DFT results

r2SCAN run on IrV5 (Cmmm), under biaxial strain of +3% in the (100) plane (remark: doubtful) finished: strain energy E_s = 19.66 meV/atom
vdW-DF-C09 run on CsRbLi2Br4 (Imm2), +1.2% shear strain between [100] and [010] finished: strain energy E_s = 0.058 meV/atom, shearing stress (τ) = 0.051 GPa
r2SCAN run on alpha-NbO2 (I41/a), -1% biaxial strain in the (001) plane finished: strain energy E_s = 2.640 meV/atom, average in-plane stress (σ_xx + σ_yy)/2 (tensile > 0) = -3.608 GPa
PET-OMat-S (machine-learned potential) run on Pd2Ru3Ta3 (Pmmm), under biaxial strain of -0.75% in the (100) plane finished: strain energy E_s = 2.015 meV/atom, average in-plane stress (σ_xx + σ_yy)/2 (tensile > 0) = -2.766 GPa